Computed values

According to rev-vdW-DF2//r²SCAN+rVV10, the reaction [C2H5S]* + Ru(tmm)(CO)3 → [C2H5S]Ru(tmm)(CO)2* + CO (Ru(tmm)(CO)3 = tricarbonyl(trimethylenemethane)ruthenium) at a full inhibitor layer of diethyl disulfide (bound by Et2S2 → 2 C2H5S*; 2.8 per nm²), less one molecule per cell, on bare TiN(100) (1.78 nm² cell) (remark: not checked against measurements; other bonds change too) has a reaction energy (from the separated reactants to the adsorbed products) of 0.36 eV and a reaction energy (from the separated reactants to the separated products) of 0.37 eV.
According to optB88-vdW//r²SCAN+rVV10, the reaction MoCl5 → MoCl4* + Cl* at a full inhibitor layer of imidazole (bound by imidazole → C3H3N2* + ½ H2; 6.1 per nm²), less one molecule per cell, on clean (110) surface of tungsten (in-plane cell area 1.48 nm²) (remark: not checked against measurements; the inhibitors move aside, over an unknown barrier) has a reaction energy (from the separated reactants to the adsorbed products) of -3.04 eV.
At the r²SCAN+rVV10 level, the reaction Mo(C6H6)2 → Mo(C6H6)* + C6H6 on amorphous TiO₂ surface bearing 4.1 OH groups per nm² (in-plane cell area 1.46 nm²) (remark: not checked against measurements; a structure isn't fully relaxed; one patch of a glass that a learned potential made) shows a reaction energy (from the separated reactants to the adsorbed products) of -0.54 eV and a reaction energy (from the separated reactants to the separated products) of 0.11 eV.
According to optB88-vdW//r²SCAN+rVV10, the reaction Ru(EtCp)2 → Ru(EtCp)* + EtCp* (Ru(EtCp)2 = bis(ethylcyclopentadienyl)ruthenium) on hydroxylated monoclinic HfO₂(-111) surface with 2.3 terminal and 2.3 bridging OH groups per nm² (in-plane cell area 1.31 nm²) (remark: not checked against measurements) has a reaction energy (from the separated reactants to the adsorbed products, with the surface annealed) of 0.65 eV.
At the r²SCAN+rVV10 level, the reaction MoH2(C5H5)* + H2 → MoH3* + CpH on amorphous Si3N4 with 4.3 NH2 and 4.3 NH per nm², carrying the product of N-H* + MoCp2H2 → N-MoH2(C5H5)* + CpH (in-plane cell area 1.16 nm²) (remark: not checked against measurements; its edge-sharing tetrahedra may be unusually reactive; one patch of a glass that a learned potential made; the slab has a lower form) shows a reaction energy (from the separated reactants to the adsorbed products) of 0.37 eV, a reaction energy (from the separated reactants to the separated products) of 2.75 eV, a reaction energy (from the separated reactants to the separated products, with the surface annealed) of 2.17 eV and a desorption energy of the gaseous product of 2.38 eV.
At the optB88-vdW//r²SCAN+rVV10 level, the reaction Ru(tmm)(CO)3 → Ru(tmm)(CO)2* + CO* (Ru(tmm)(CO)3 = tricarbonyl(trimethylenemethane)ruthenium) on bare W₂N(001) isostructural with tetragonal β-Mo₂N (in-plane cell area 1.46 nm²) (remark: not checked against measurements; its electronic state is in doubt; the slab has a lower form) shows a reaction energy (from the separated reactants to the adsorbed products) of -4.55 eV.
At the rev-vdW-DF2//r²SCAN+rVV10 level, the reaction O-H* + HfCp(NMe2)3 → O-Hf(NMe2)3* + CpH (with further changes of bonds; HfCp(NMe2)3 = (cyclopentadienyl)tris(dimethylamido)hafnium) on (101) face of α-cristobalite (SiO₂) bearing 4.9 single silanol groups per square nanometer (in-plane cell area 1.63 nm²) (remark: not checked against measurements; other bonds change too; the gaseous product is hardly bound there) shows a reaction energy (from the separated reactants to the adsorbed products) of -1.42 eV.
According to optB88-vdW//r²SCAN+rVV10, the reaction [C4H9S]* + CoCp(CO)2 → [C4H9S]Co(C5H5)(CO)* + CO (CoCp(CO)2 = dicarbonyl(cyclopentadienyl)cobalt) at a full inhibitor layer of butanethiol (bound by BuSH → C4H9S* + ½ H2; 6.1 per nm²), less one molecule per cell, on clean (111) surface of copper (in-plane cell area 1.48 nm²) (remark: not checked against measurements) has a reaction energy (from the separated reactants to the adsorbed products) of 1.38 eV and a reaction energy (from the separated reactants to the separated products) of 1.23 eV.
At the r²SCAN+rVV10 level, the reaction SiHCl3 → SiHCl2* + Cl* (with one of the surface's OH pulled off it and onto the Si, so that the unit has no bond to the surface) on amorphous Al2O3 with 7.2 OH per nm² (1.11 nm² cell) (remark: not checked against measurements; a product has no bond to the surface, and might desorb; one patch of a glass that a learned potential made; other bonds change too; the slab has a lower form) shows a reaction energy (from the separated reactants to the adsorbed products) of -1.16 eV.
At the r²SCAN+rVV10 level, the reaction C6H13S* → C6H13* + S* at a full inhibitor layer of hexanethiol (bound by HexSH → C6H13S* + ½ H2; 5.9 per nm²) on clean (110) surface of molybdenum (in-plane cell area 1.54 nm²) (remark: this method missed its lab check on layers' densities and losses; the products may lie far above their lowest places) shows a reaction energy (to the adsorbed products) of 0.16 eV.
At the rev-vdW-DF2//r²SCAN+rVV10 level, the reaction [C6H6N]* + Si(OH)(OtBu)3 → OH* + [C6H6N]Si(OtBu)3* (Si(OH)(OtBu)3 = tris(tert-butoxy)(hydroxy)silane) at a full inhibitor layer of aniline (bound by aniline → C6H6N* + ½ H2; 1.9 per nm²) on clean (0001) surface of ruthenium (in-plane cell area 1.57 nm²) (remark: not checked against measurements) shows a reaction energy (from the separated reactants to the adsorbed products) of -0.53 eV.
At the RPBE//r²SCAN+rVV10 level, the reaction N-H* + MoCl5 → N-MoCl4* + HCl on theta-TaN(0001), NH-terminated, with NH filling all sites of the next N layer (in-plane cell area 0.89 nm²) (remark: not checked against measurements; its electronic state is in doubt) shows a reaction energy (from the separated reactants to the separated products) of -0.59 eV.
At the r²SCAN+rVV10 level, the reaction Ge-H* + SiHCl3 → Ge-Cl* + SiH2Cl2 on H/Ge(100)-(2×1) at one H per dimer atom (in-plane cell area 1.28 nm²) (remark: not checked against measurements) shows a reaction energy (from the separated reactants to the adsorbed products) of -0.09 eV, a reaction energy (from the separated reactants to the separated products) of 0.17 eV and a desorption energy of the gaseous product of 0.25 eV.
According to HSE06-D3(BJ)//r²SCAN+rVV10, the reaction C4H10O3P* + H2 → BuPO3H2 + H* at a full inhibitor layer of butylphosphonic acid (bound by BuPO3H2 + OH* → PC4H10O3* + H2O; 1.4 per nm²) on OH-terminated a-WO₃ (4.1 OH/nm²) as a model for tungsten native oxide (in-plane cell area 1.46 nm²) (remark: r2SCAN+rVV10 missed its lab check on layers' densities and losses; one patch of a glass that a learned potential made; other bonds change too) has a reaction energy (from the separated reactants to the separated products) of 2.29 eV and a desorption energy of the gaseous product of 1.35 eV.
At the r²SCAN+rVV10 level, the reaction MoO2(acac)* + H2 → MoHO2* + Hacac on amorphous MoO3 with 4.1 OH per nm² (a model of molybdenum's native oxide), carrying the product of O-H* + MoO2(acac)2 → O-MoO2(acac)* + Hacac (in-plane cell area 1.46 nm²) (remark: not checked against measurements; one patch of a glass that a learned potential made; the precursor's own reaction is doubtful) shows a reaction energy (from the separated reactants to the separated products) of 2.13 eV.
At the optB88-vdW//r²SCAN+rVV10 level, the reaction Si3H8 → Si2H5* + SiH3* on bare Si0.5Ge0.5(100), with buckled dimers (p(2×2)) (1.22 nm² cell) (remark: not checked against measurements; one random arrangement of the alloy) shows a reaction energy (from the separated reactants to the adsorbed products) of -2.25 eV.
At the r²SCAN+rVV10 level, the reaction O-H* + Hf(NEtMe)4 → O-Hf(NEtMe)3* + HNEtMe (Hf(NEtMe)4 = tetrakis(ethylmethylamido)hafnium) on disordered RuO₂ layer on Ru(0001), with 3.8 OH per nm² (a model of ruthenium's native oxide) (in-plane cell area 1.57 nm²) (remark: not checked against measurements; one patch of a glass that a learned potential made) shows a reaction energy (from the separated reactants to the separated products) of -1.68 eV and a reaction energy (from the separated reactants to the separated products, with the surface annealed) of -2.19 eV.
At the r²SCAN+rVV10 level, the reaction O-[C3H9Si]* + MoCl5 → O-MoCl4* + [C3H9Si]Cl at a full inhibitor layer of (dimethylamino)trimethylsilane (bound by SiMe3(NMe2) + H* → SiC3H9* + C2H7N; 3.4 per nm²), less one molecule per cell, on Si(100)-(2×1), with one OH and one H on each dimer, and every OH on the same side of the row (1.18 nm² cell) (remark: not checked against measurements) shows a reaction energy (from the separated reactants to the adsorbed products) of -0.77 eV and a reaction energy (from the separated reactants to the separated products) of -0.69 eV.
At the RPBE//r²SCAN+rVV10 level, the reaction Ru(acac)2(CO)2 → Ru(acac)2(CO)* + CO* (Ru(acac)2(CO)2 = bis(acetylacetonato)dicarbonylruthenium) on bare Pt(111) (1.67 nm² cell) (remark: not checked against measurements; its electronic state is in doubt) shows a reaction energy (from the separated reactants to the adsorbed products) of 0.62 eV.
According to r²SCAN+rVV10, the reaction O-H* + Si(nPr)(OMe)3 → O-Si(nPr)(OMe)2* + MeOH (Si(nPr)(OMe)3 = trimethoxy(propyl)silane) on wurtzite CoO(0001) with 5.7 bridging OH per nm² (a model of cobalt's native oxide) (1.40 nm² cell) (remark: not checked against measurements) has a reaction energy (from the separated reactants to the adsorbed products) of -1.65 eV, a reaction energy (from the separated reactants to the separated products) of -0.90 eV and a desorption energy of the gaseous product of 0.75 eV.